{"formula": "InAs (F-43m) at a substitutional Y doping level of 5.6×10²⁰ cm⁻³ (In-site dopant fraction x = 3.12%)", "case": "ordered neutral dopants, r2SCAN+rVV10 lattice parameters of the pristine host, spin-orbit coupling neglected", "xc": "HSE06 on r2SCAN geometries", "remark": "not checked against measurements", "mean E − E_VBM of the Y d level in the CB [eV]": 2.73, "lower edge of the resonant Y d level in the CB with respect to the VBM [eV]": 2.73, "top of the Y d states in the conduction band, measured from the valence band maximum [eV]": 2.73, "occupancy of the Y d level in the conduction band [%]": 0.0, "projection of the conduction-band Y d level onto the Y atom [%]": 28}